With r2SCAN ΔSCF on r2SCAN+rVV10 geometries, we obtain for a surface Ti atom (bonded to H and 8 Si, and to Si of the adsorbate; 0.1 Å below the adsorbate-free surface's top heavy atom) beside intact adsorbed SiH2(NHtBu)2 on pristine C54 TiSi2(001) (adsorbate coverage of 0.64 per nm²) (remark: its lab check passed, but had no case like this; the thin slab distorts; the surface is metastable, as it has a lower form; at best metastable, as a reacted form is lower) a ΔBE(Ti 2p3/2) vs. the substrate peak of 0.41 eV, a Ti 2p3/2 BE shift from the substrate line (initial-state part only) of 0.69 eV and a final-state relaxation term in BE(Ti 2p3/2) − BE(substrate Ti 2p3/2) of -0.28 eV.

Calculations on a surface Ti atom (bonded to 5 N, and to O of the adsorbate; 0.1 Å below the adsorbate-free surface's top heavy atom; one of 4 alike) beside the adsorbed product of the step W(CO)6 → W(CO)5* + CO* on pristine TiN(100) (adsorbate coverage of 0.86 per nm²) with RPBE ΔSCF on r2SCAN+rVV10 geometries (remark: its lab check passed, but had no case like this; the program warned about the relaxation's electronic state; the product may have lower forms) yield a ΔBE(Ti 2p3/2) vs. the substrate peak of 0.19 eV.

Calculations on a surface Ti atom (bonded to 5 O, and to O of the adsorbate; 1.6 Å below the adsorbate-free surface's top heavy atom) beside intact adsorbed O3 on anatase TiO2(001) hydroxylated to 4.7 terminal OH groups/nm² (adsorbate coverage of 0.78 per nm²) with HSE06 ΔSCF on r2SCAN+rVV10 geometries (remark: the real surface's full reconstruction is left out; less sure for a transition metal in a compound) yield a ΔBE(Ti 2p3/2) vs. the substrate peak of -0.08 eV.

Calculations on a Ti atom (bonded to 4 O, and to Si of the surface) of intact adsorbed Ti(OiPr)4 on bare NiSi(010), in the setting Pnma, whose b is the shortest axis (coverage 0.44 per nm²) with r2SCAN ΔSCF on r2SCAN+rVV10 geometries (remark: not checked against measurements; the thin slab distorts; the surface is metastable, as it has a lower form; partly dissociated, with a bond stretched by over 18%; less sure for a transition metal in a compound) yield a core-level Ti 2p3/2 binding-energy shift (relative to Ti bonded to 4 O in gaseous Ti(OiPr)4, after adding the adsorbate-free surface's work function) of -1.81 eV, an initial-state part of the Ti 2p3/2 shift (relative to Ti bonded to 4 O in gaseous Ti(OiPr)4, after adding the adsorbate-free surface's work function) of 1.93 eV and a final-state (screening) part of the Ti 2p3/2 shift (relative to Ti bonded to 4 O in gaseous Ti(OiPr)4, after adding the adsorbate-free surface's work function) of -3.74 eV.

Calculations on a Ti atom (in Cl2Ti; bonded to 2 Cl, and to 4 Pt of the surface) of the adsorbed product of the step TiCl3* → TiCl2* + Cl* (earlier: TiCl4 dissociates at its bond to Cl) on clean Pt(111) (adsorbate coverage of 0.94 per nm²) with r2SCAN ΔSCF on r2SCAN+rVV10 geometries (remark: not checked against measurements; the program warned about the relaxation's electronic state; the product may have lower forms; less sure for a transition metal in a compound) yield a XPS chemical shift of Ti 2p3/2 vs. Ti bonded to 4 Cl in TiCl4(g) (adsorbate-free surface work function added) of -3.98 eV, a Ti 2p3/2 binding-energy shift excluding final-state relaxation, with the pre-adsorption surface work function added (reference: Ti bonded to 4 Cl in gas-phase TiCl4) of -0.78 eV and a final-state (FS) term of the Ti 2p3/2 CLS (ref. Ti bound to 4 Cl in TiCl4 gas, adsorbate-free surface WF added) of -3.20 eV.

Calculations on a Ti atom (bonded to 4 I, and to 4 Rh of the surface) of intact adsorbed TiI4 on clean Rh(111) (adsorbate coverage of 1.01 per nm²) with PBEsol ΔSCF on r2SCAN+rVV10 geometries (remark: not checked against measurements; partly dissociated, with a bond stretched by over 18%; at best metastable, as a reacted form is lower; less sure for a transition metal in a compound) yield a core-level Ti 2p3/2 binding-energy shift (relative to Ti bonded to 4 I in gaseous titanium tetraiodide, after adding the adsorbate-free surface's work function) of -3.11 eV.

With r2SCAN ΔSCF on r2SCAN+rVV10 geometries, we obtain for a Ti atom (in C9H21O3Ti; bonded to 3 O, and to O of the surface) of the adsorbed product of the step O-H* + Ti(OiPr)4 → O-Ti(OiPr)3* + iPrOH on (OH + H)/Ge(100)-(2×1) (one pair per dimer, all OH on one side of the row) (adsorbate coverage of 0.78 per nm²) (remark: not checked against measurements; the product may have lower forms; less sure, as electrons probably drifted into a level that the hole pulls down; less sure for a transition metal in a compound) a core-level Ti 2p3/2 binding-energy shift (relative to Ti bonded to 4 O in gaseous Ti(OiPr)4) of -0.80 eV and a final-state (screening) part of the Ti 2p3/2 shift (relative to Ti bonded to 4 O in gaseous Ti(OiPr)4) of -1.45 eV.

Calculations on a Ti atom (in C4H12O4Ti; bonded to 4 O, and to Cl of the surface) of reacted Ti(OMe)4 (turned into C4H12ClO4Ti (with Cl from the slab, on Si)) on Si(100)-(2×1) with the dangling bond of every dimer atom saturated by one Cl (adsorbate coverage of 0.85 per nm²) with PBEsol ΔSCF on r2SCAN+rVV10 geometries (remark: not checked against measurements; other products may be lower; less sure, as electrons probably drifted into a level that the hole pulls down; less sure for a transition metal in a compound) yield a core-level Ti 2p3/2 binding-energy shift (relative to Ti bonded to 4 O in gaseous Ti(OMe)4) of 0.01 eV.

With HSE06 ΔSCF on r2SCAN+rVV10 geometries, we obtain for a Ti atom (in C4H12N2Ti; bonded to 2 N, and to 3 O of the surface) of the adsorbed product of the step O-H* + O-Ti(NMe2)3* → (O)2Ti(NMe2)2* + HNMe2 (earlier: Ti(NMe2)4 binds at O-H and loses NMe2 as HNMe2) on amorphous Ta2O5 surface with OH at an areal density of 4.7 nm⁻² (adsorbate coverage of 0.79 per nm²) (remark: not checked against measurements; one small patch, and a learned potential made the glass; the surface is metastable, as it has a lower form; the product may have lower forms; less sure for a transition metal in a compound) a core-level Ti 2p3/2 binding-energy shift (relative to Ti bonded to 4 N in gaseous Ti(NMe2)4) of 0.41 eV.

Calculations on a Ti atom (in Cl3Ti; bonded to 3 Cl, and to 3 Ag of the surface) of the adsorbed product of the step TiCl4 → TiCl3* + Cl* on bare Ag(111) (coverage 0.87 per nm²) with r2SCAN ΔSCF on r2SCAN+rVV10 geometries (remark: not checked against measurements; the product may have lower forms; less sure for a transition metal in a compound) yield a XPS chemical shift of Ti 2p3/2 vs. Ti bonded to 4 Cl in TiCl4(g) (adsorbate-free surface work function added) of -5.21 eV, a Ti 2p3/2 binding-energy shift excluding final-state relaxation, with the pre-adsorption surface work function added (reference: Ti bonded to 4 Cl in gas-phase TiCl4) of -1.33 eV and a final-state (FS) term of the Ti 2p3/2 CLS (ref. Ti bound to 4 Cl in TiCl4 gas, adsorbate-free surface WF added) of -3.88 eV.

With PBEsol ΔSCF on r2SCAN+rVV10 geometries, we obtain for a Ti atom (in C9H21O3Ti; bonded to 3 O, and to 3 O of the surface) of the adsorbed product of the step O-H* + Ti(OiPr)4 → O-Ti(OiPr)3* + iPrOH on (010) β-Ga2O3 hydroxylated to 5.8 bridging and 5.8 terminal OH/nm² (adsorbate coverage of 0.73 per nm²) (remark: not checked against measurements; the product may have lower forms; less sure for a transition metal in a compound) a core-level Ti 2p3/2 binding-energy shift (relative to Ti bonded to 4 O in gaseous Ti(OiPr)4) of 0.53 eV.